First-principles data

At the PBEsol level, an iron substitutional on silicon (Fe$_{Si}$) in beta-silicon carbide (charge state +2, 2 unpaired electrons) (remark: from a small supercell, whose images affect the defect strongly) shows a distance between Fe and its 4 nearest C neighbours of 1.86 Å and a harmonic iron–carbon stretch constant for the 4 closest carbon atoms of 10.5 eV/Å².